First-principles data

amorphous InGaZnO4 (cooled at 3 K/ps), Zn atom (neighbours O at 1.91, 1.93, 2.00 and 2.16 Å; H at 1.67 Å; nearest metal Zn at 2.81 Å; 1.67 Å from the defect) at interstitial H (charge 0; as H on metal; nearest metals Zn at 1.7 Å, Zn at 1.7 Å, Ga at 2.8 Å, In at 3.1 Å and In at 3.2 Å) / r2SCAN meta-GGA (remark: a learned potential made the glass; the structure isn't a minimum in HSE06; this form is never the stable one in HSE06) / l = 0 component of the spin population in the atom's PAW augmentation sphere -0.013 electrons / on-site p spin magnetisation within the PAW radius 0.001 electrons / d-orbital spin population in the atom's PAW sphere 0.091 electrons